Simulation summary

PdNiSr₆ (space group P-31c)
functional: DFT-r2SCAN
plasma frequency: 1.59 eV
rms Fermi velocity: 2.62 ×10⁵ m/s
resistivity times mean free path: 55.1 ×10⁻¹⁶ Ω m²
lowest plasma frequency: 1.46 eV
highest plasma frequency: 1.81 eV
resistivity times mean free path along best axis: 43.7 ×10⁻¹⁶ Ω m²